First-principles data

At the HSE06 level, Rb3HTe (space group Pm-3m) shows a computed minimum direct energy gap of 3.56 eV.
According to r2SCAN, Ti5Si2Sb2 (space group Cmce) has a cell volume per atom of 17.5 Å³/atom.